Simulation summary

Compound	Space group	System	Method	Strain normal to the (001) plane [%]
NaMnVF$_{6}$	#102	biaxially strained by +0.5% in the (001) plane	r2SCAN meta-GGA	-0.410